First-principles data

| Crystal | Space group | Functional | Mean distance between the Se site and its first-shell neighbors [Å] |
|---|---|---|---|
| Se₄TiZr | P2₁/m | PBEsol | 2.668 |
| AlGaIn₂Se₆ | Cm | PBE | 2.679 |
| NbSe₅Ta | Pm | r2SCAN | 2.533 |
| GaAlSe3 | C2/m | PBE | 2.538 |
| InAlGa2Se6 | Cm | PBEsol | 2.551 |
| SbSe₂ | C2/c | PBEsol | 2.727 |
| C₂N₂Se₂Sr | C2/c | r2SCAN | 1.777 |
| BiSbSe₃ | C2/m | PBE+D3(BJ) | 2.895 |
| HgSe₂Zn | P2 | PBEsol | 2.565 |